DFT results

When AlGa3N3P (No. 160) is calculated with SevenNet-l3i5+D3(BJ) (machine-learned potential), the V/N is 13 Å³ per atom.

We ran PBEsol on MnSb4Se8 (No. 166) ((0001) plane strained biaxially by +0.8%) and found that its V/N is 25 Å³ per atom.

When BaO3Pd (No. 194) is calculated with HSE06, the V/N is 15 Å³ per atom.

When Ge2TeSe (P4/mmm) (+0.5% uniaxial strain along [110]) is calculated with SCAN+rVV10, the V/N is 24 Å³ per atom.

When MoTe8VW2 (No. 156) ((0001) plane strained biaxially by +0.75%) is calculated with rev-vdW-DF2, the V/N is 26 Å³ per atom.

We ran r2SCAN+D3(BJ) on C8H14O6Se2 (No. 2) and found that its V/N is 9 Å³ per atom.

When Cu3Ge4O12Sr (No. 204) is calculated with PBEsol, the V/N is 10 Å³ per atom.

We ran PBE+U on KMnNiF6 (Imma) and found that its V/N is 15 Å³ per atom.

When Ti2Ag3 (I4/mmm) (at 10 GPa) is calculated with HSEsol, the V/N is 16 Å³ per atom.

We ran r2SCAN on Al3Hf3Pd2 (No. 189) and found that its V/N is 18 Å³ per atom.

When NY5 (No. 166) is calculated with PBEsol, the V/N is 26 Å³ per atom.

When PdPt7 (No. 225) (at p = 12 GPa) is calculated with PET-OMat-S (machine-learned potential), the V/N is 15 Å³ per atom.